Crystal	Symmetry	Case	Functional	Remark	Result
ordered W<sub>0.5</sub>Mo<sub>0.5</sub>N	#164	biaxially strained by +0.5% in the (0001) plane	PBEsol	-	density of states within about 0.2 eV of the Fermi level 0.430 states/eV per atom; mean Fermi velocity 7.433 10⁵ m/s; energy relative to the unstrained cell 1.074 meV/atom; mean in-plane stress, positive in tension 3.429 GPa
CuSn<sub>3</sub>	#12	pressure: 2 GPa	PBE	-	density of states within about 0.2 eV of the Fermi level 0.443 states/eV per atom
Zn<sub>2</sub>SbBr	#166	-	TPSS	-	density of states within about 0.2 eV of the Fermi level 0.260 states/eV per atom; mean Fermi velocity 7.966 10⁵ m/s
Ni<sub>3</sub>Ag<sub>3</sub>Sn<sub>2</sub>	#25	under uniaxial strain of +0.8% in the [001] direction	PBE	-	density of states within about 0.2 eV of the Fermi level 0.608 states/eV per atom; energy relative to the unstrained cell 0.052 meV/atom; uniaxial stress, positive in tension 0.317 GPa
TaMoN<sub>2</sub>Br<sub>2</sub>	#187	-	PBE	-	density of states within about 0.2 eV of the Fermi level 0.769 states/eV per atom
MoReS<sub>3</sub>Te	#156	biaxially strained by -0.5% in the (0001) plane	LDA	-	density of states within about 0.2 eV of the Fermi level 0.332 states/eV per atom
rock-salt ScP	#225	pressure: 12 GPa	PBE	-	density of states within about 0.2 eV of the Fermi level 0.129 states/eV per atom
ZrCl<sub>3</sub>	#193	-	r2SCAN	doubtful	density of states within about 0.2 eV of the Fermi level 0.279 states/eV per atom
LaCoAl<sub>2</sub>	#65	biaxially strained by +3% in the (001) plane	PBE	-	density of states within about 0.2 eV of the Fermi level 0.884 states/eV per atom; energy relative to the unstrained cell 8.340 meV/atom; mean in-plane stress, positive in tension 2.132 GPa
NaAlTe<sub>2</sub>	#38	-	r2SCAN+rVV10	-	density of states within about 0.2 eV of the Fermi level 0.393 states/eV per atom; mean Fermi velocity 6.233 10⁵ m/s
Ir<sub>7</sub>Ni	#12	biaxially strained by +2.4% in the (100) plane	PBEsol	-	density of states within about 0.2 eV of the Fermi level 1.172 states/eV per atom; energy relative to the unstrained cell 35.54 meV/atom; mean in-plane stress, positive in tension 16.30 GPa
TaCoAl	Cmmm	at 4.5 GPa	r2SCAN	-	density of states within about 0.2 eV of the Fermi level 0.706 states/eV per atom
TiWTaC3	P3m1	-1.5% biaxial strain in the (0001) plane	LDA (VWN)	-	density of states within about 0.2 eV of the Fermi level 0.348 states/eV per atom
LuHf2Zr	Pmm2	-	PBE	-	density of states within about 0.2 eV of the Fermi level 0.804 states/eV per atom; mean Fermi velocity 2.828 10⁵ m/s; shear modulus (Hill average) 53.71 GPa; Young's modulus (Hill average) 134.5 GPa; Poisson's ratio (Hill average) 0.252; longitudinal speed of sound in a polycrystal 3.861 km/s
AuBi2	P6/mmm	-	PBE	-	density of states within about 0.2 eV of the Fermi level 0.495 states/eV per atom; mean Fermi velocity 9.325 10⁵ m/s
Mg2CuO3	Immm	+1.6% uniaxial strain along [010]	WC	-	density of states within about 0.2 eV of the Fermi level 0.484 states/eV per atom; spin polarisation near the Fermi level -69.13 %; largest spin moment on one atom 0.555 μB
RuCoNiSi6	I4mm	at 1.5 GPa	PBEsol	-	density of states within about 0.2 eV of the Fermi level 0.358 states/eV per atom
LaRh<sub>2</sub>InPb	#107	-	LAK	-	density of states within about 0.2 eV of the Fermi level 0.511 states/eV per atom
MoRu	P-6m2	-2.4% biaxial strain in the (0001) plane	rev-vdW-DF2	-	density of states within about 0.2 eV of the Fermi level 0.789 states/eV per atom; mean Fermi velocity 5.862 10⁵ m/s
NbW2	I4/mmm	-	PBE	-	density of states within about 0.2 eV of the Fermi level 0.414 states/eV per atom
ZrHfInC	#187	-	PBEsol	-	density of states within about 0.2 eV of the Fermi level 0.264 states/eV per atom
Pt<sub>3</sub>NiSe<sub>4</sub>	#160	at the lattice parameters of Pt<sub>3</sub>NiTe<sub>4</sub>	r2SCAN+rVV10	-	density of states within about 0.2 eV of the Fermi level 0.586 states/eV per atom
CoNiAsI	#156	-	rSCAN	-	density of states within about 0.2 eV of the Fermi level 0.826 states/eV per atom; mean Fermi velocity 3.272 10⁵ m/s
ZrSi	#194	(0001) plane strained biaxially by +1.6%, remaining dimensions unchanged	LDA	doubtful: the k-mesh, or the interpolation on it, may be too coarse	density of states within about 0.2 eV of the Fermi level 0.349 states/eV per atom; mean Fermi velocity 4.087 10⁵ m/s
LiNiAl<sub>2</sub>	#225	pressure: 8 GPa	LDA	-	density of states within about 0.2 eV of the Fermi level 0.233 states/eV per atom; mean Fermi velocity 9.524 10⁵ m/s
Ca<sub>3</sub>VCAs<sub>2</sub>	#187	-	LDA	-	density of states within about 0.2 eV of the Fermi level 0.671 states/eV per atom; spin polarisation near the Fermi level 11.87 %; largest spin moment on one atom 1.409 μB
WGeSi	#8	under uniaxial strain of +2% in the [010] direction	AM05	-	density of states within about 0.2 eV of the Fermi level 0.143 states/eV per atom
Fe3GaBi	R-3m	-	r2SCAN	-	density of states within about 0.2 eV of the Fermi level 0.513 states/eV per atom; spin polarisation near the Fermi level -25.14 %; largest spin moment on one atom 2.576 μB
TaVCSn	Pmm2	at 10 GPa	r2SCAN	-	density of states within about 0.2 eV of the Fermi level 0.469 states/eV per atom; mean Fermi velocity 3.590 10⁵ m/s
KNi<sub>2</sub>Se<sub>2</sub>	#139	-	LDA	-	density of states within about 0.2 eV of the Fermi level 1.056 states/eV per atom
La<sub>2</sub>Bi	#139	biaxially strained by +0.75% in the (001) plane	LDA	-	density of states within about 0.2 eV of the Fermi level 1.388 states/eV per atom
CoNiAl	#8	biaxially strained by -1% in the (001) plane	PBE	-	density of states within about 0.2 eV of the Fermi level 0.929 states/eV per atom; spin polarisation near the Fermi level -34.02 %; largest spin moment on one atom 0.679 μB; energy relative to the unstrained cell 2.073 meV/atom; mean in-plane stress, positive in tension -2.578 GPa